Calculations on the lithium magnesium silicide Li2MgSi in F-43m, cubic with AM05 yield a V/N of 16.0 Å³ per atom.
With HSE06, we obtain for ScAg3As2O8 in C2/m a minimum first-shell distance around Sc of 2.099 Å and a d_max from Sc to its first coordination shell of 2.125 Å.
Calculations on the potassium samarium selenide KSmSe2 in R-3m, rhombohedral (ε_[11-20] = +1%, uniaxial) with PET-OMat-S (machine-learned potential) yield a V/N of 31.0 Å³ per atom.
With PBEsol, we obtain for La4Cu4As3P in Imm2 (at 6 GPa) a density of states N(E) averaged over approximately E_F ± 0.4 eV of 0.619 states/eV per atom.
With r2SCAN, we obtain for the scandium manganese copper carbide Sc2MnCuC in P4/mmm, tetragonal (remark: not the ground state; doubtful) a c44 of 60.62 GPa, a μ_orb of the most magnetic element of 0.011 μB, a ν_H of 0.217, an isotropic aggregate V_P of 6.606 km s⁻¹, a polycrystalline transverse sound velocity of 3.971 km s⁻¹ and a Debye temperature from elastic constants of 522.0 K.
Calculations on the Zr-Rh-Ni-Pd compound Zr2Rh4NiPd in Cmmm, orthorhombic with r2SCAN yield a density of states N(E) averaged over approximately E_F ± 0.2 eV of 0.977 states/eV per atom.
With r2SCAN, we obtain for the molybdenum oxide Mo2O3 in R-3c, rhombohedral (ε_[11-20] = -1%, uniaxial) a V/N of 10.5 Å³ per atom.
With HSE06, we obtain for the Ir-Ru-Ni-Al compound IrRuNi4Al6 in I4mm, tetragonal a V/N of 12.3 Å³ per atom.